Simulation summary

Calculations on an O atom (bonded to 2 In and 2 Zn at 1.99 to 2.34 Å) in amorphous In-Zn-O with In:Zn = 1:2 (defect-free, quenched sample 7) with r2SCAN with semicore states (remark: such values missed their lab check; a learned potential made the glass) yield a ¹⁷O quadrupolar coupling constant C_Q of 3.58 MHz.